Compound & Space group & Functional & Remark & Result \\
\hline
CdLiKSe$_2$ & I$\bar{4}$m2 & evGW0@r2SCAN & - & theoretical direct gap E$_g$,dir 2.860 eV \\
ordered Mg$_{0.25}$Zn$_{0.75}$Se & P$\bar{4}$3m & r²SCAN & - & mass density 4.721 g/cm³; avg. NN distance r$_{NN}$ 2.474 Å; lattice parameter a 5.735 Å; mean Mg-site bond distance (CN = 4) 2.543 Å \\
Nb$_2$Sr$_2$Se$_7$ & Cmc2$_1$ & DFT-LDA & doubtful: it includes the strain energy of another functional's geometry & ΔE$_f$ -1.05 eV/atom \\
Zn$_2$HgMg$_2$Te$_5$ & R3m & PBEsol+D3(BJ) & - & V/N 30.3 Å³/atom \\